Calculated properties

| compound | case | functional | remark | core-level O 1s binding energy (from the vacuum level of the adsorbate-free surface, calibrated to one measured line) [eV] | core-level O 1s binding-energy shift (relative to the substrate's own line) [eV] |
|---|---|---|---|---|---|
| hydroxylated (001) surface of monoclinic HfO₂ with 7.6 bridging OH groups per nm² | O atom (bonded to H and C; donating an H bond to O) of intact adsorbed acetic acid, coverage 0.95 × 10¹⁴ cm⁻² | HSE06 ΔSCF on r²SCAN+rVV10 geometries | its lab check passed, but had no case like this; at best metastable, as a reacted form is lower | 538.99 | 3.68 |
| SiO₂(101) (α-cristobalite, single SiOH: 4.9 nm⁻²) | O atom (in H3O2Si; bonded to H and O; accepting an H bond from O, donating an H bond to O) of the adsorbed product of the step O-SiH3* + H2O2 → O-SiH2(OOH)* + H2 (earlier: SiH3(NiPr2) binds at O-H and loses NiPr2 as HNiPr2), coverage 0.61 × 10¹⁴ cm⁻² | HSE06 ΔSCF on r²SCAN+rVV10 geometries | its lab check passed, but had no case like this; the product may have lower forms; less sure, as electrons probably drifted into a level that the hole pulls down | 539.60 | 1.65 |